Simulation summary

F_O in orthorhombic Hf₀.₅Zr₀.₅O₂ between TiN(111) electrodes with 5.6 extra O per nm², 1.3 angstrom from the electrode's outer atomic plane at interface no. 2, bonding partners 3 Ti and 1 Zr, 6.3×10¹³ per square centimetre / GGA-PBEsol (remark: one site in one model) / Bader electrons gained by the electrode from the defect 0.42 / net Bader charge of the F atom -0.84 e
bare (111) face of rhodium, reaction BuSH → SBu* + H* (by S-H scission; BuSH = butanethiol), 0.99 nm² supercell / rev-vdW-DF2//r2SCAN+rVV10 (remark: r2SCAN+rVV10 missed its lab check on barriers; its electronic state is in doubt; r2SCAN+rVV10's magnetism here may be an artefact) / activation energy Ea referenced to the adsorbed state 0.17 eV / ETS relative to the separated reactants -1.48 eV
amorphous indium gallium zinc oxide (In:Ga:Zn = 3:1:2 in atomic ratio) with interstitial fluorine, fluoride site at q = -1, bond lengths F–Zn 1.94 Å and F–In 2.18 Å, EF at the CBM, referenced to ½F₂ / r²SCAN (remark: a learned potential made the glass; not checked against measurements; one site in one model) / defect formation energy E^f[X^q] for q = -1 -2.87 eV
Ag₂CaGe₂ (I4/mmm, #139), DFT-r2SCAN optimised crystal structure / HSE / average carrier speed at the Fermi level 10.4 ×10⁵ m/s